Task: estimate the DFT (r2SCAN) result for intermetallic Zr4W2Re7 [R-3m].
Answer: density 15.07 g cm⁻³, energy relative to competing phases 48 meV per atom, atomisation energy per atom 7.34 eV atom⁻¹ and electronic density of states at the Fermi level N(E_F) 0.65 per eV per atom

Task: estimate the DFT (r2SCAN) result for intermetallic WFe3Pd4 [I4/mmm].
Answer: magnetic moment 0.99 Bohr magnetons per atom

Q: What does r²SCAN+rVV10 give for silver scandium chloride (Ag2ScCl7) [C2/c]?
A: The E_form is -1.33 eV atom⁻¹.

Task: estimate the r²SCAN+rVV10 result for gallium chromium telluride (Ga3CrTe6) [C2/m].
Answer: E_form -0.39 eV atom⁻¹

Task: estimate the hybrid DFT (HSE06) result for strontium copper oxide (Sr4CuO5) [Immm].
Answer: magnetic moment 0.00 Bohr magnetons per atom

Q: What does r²SCAN+DMFT at 600 K with a fixed double counting, paramagnetic give for Ni2Pd5Cu4Au [P-3m1]?
A: The PM-state E_gap (DMFT) is 0.0 eV.

Task: estimate the DFT (r2SCAN) result for a (110)-oriented surface of strontium rhenium oxide (Sr2ReO4) [P4/n].
Answer: specific surface energy 0.95 J/m2

Q: What does r²SCAN+rVV10 give for rhenium ruthenium zinc phosphide (Re2RuZn2P3) [Cm]?
A: The V/N is 14.4 Å³/atom.

Q: What does r²SCAN+U give for titanium niobium oxide (TiNb2O5) [P1] (remark: the magnetic order is undecided)?
A: The maximum on-site magnetic moment is 0.61 μ_B, the μ_0M_s is 0.06 T and the min(E_non-FM) − E_FM is 0.0 meV per magnetic atom.

Q: What does r²SCAN+rVV10 give for B1 S3 Sb1 Se1 [P-1]?
A: The density is 3.64 g cm⁻³, the energy relative to competing phases is 56 meV per atom and the atomisation energy per atom is 3.80 eV atom⁻¹.

Q: What does DFT (r2SCAN) give for intermetallic VAl [Cmmm]?
A: The V/N is 14.5 Å³/atom.

Task: estimate the DFT (r2SCAN) result for intermetallic MnBe3 [I4/mmm].
Answer: energy relative to competing phases 100 meV per atom

Task: estimate the DFT (r2SCAN) result for B4 Li3 N1 O6 [R3].
Answer: V/N 6.8 Å³/atom

Task: estimate the DFT (r2SCAN) result for gallium tungsten nitride (Ga2WN4) [P-42m].
Answer: magnetic moment 0.00 Bohr magnetons per atom

Q: What does r²SCAN+rVV10 give for CaPb2 [R-3m]?
A: The magnetic moment is 0.00 Bohr magnetons per atom.

Task: estimate the r²SCAN+U result for barium lanthanum molybdenum oxide (Ba3LaMo3O12) [P-1].
Answer: E_form -2.77 eV atom⁻¹

Q: What does DFT (r2SCAN) give for C1 Mg1 N2 W2 [P63/mmc]?
A: The E_form is -0.78 eV atom⁻¹.

Q: What does derived from diffusion Monte Carlo on cohesion (with LDA's fixed nodes) and from the RPA on formation and cohesion (on r²SCAN's orbitals) give for BaMgO2 [P3121]?
A: The cohesive energy missed by the RPA is 0.13 eV atom⁻¹.

Q: What does DFT (r2SCAN) give for calcium zirconium carbide (CaZr5C3) [P21/m]?
A: The E_form is -0.68 eV atom⁻¹.

Q: What does DFT (r2SCAN) give for Ge1 O5 Zn3 [P-1]?
A: The magnetic moment is 0.00 Bohr magnetons per atom.

Q: What does r²SCAN+rVV10 give for As2 O8 Sr3 [R-3m]?
A: The magnetic moment is 0.00 Bohr magnetons per atom.

Q: What does DFT (r2SCAN) give for copper titanium tantalum oxide (CuTiTaO5) [P21]?
A: The magnetic moment is 0.00 Bohr magnetons per atom.

Task: estimate the r²SCAN+rVV10 result for a (121)-oriented surface of Cd1 Ge1 Hg1 P4 Si1 [I-4].
Answer: specific surface energy 0.94 J/m2

Task: estimate the DFT (r2SCAN) result for Zn4BeO5 [Cc].
Answer: calculated bandgap energy 2.02 eV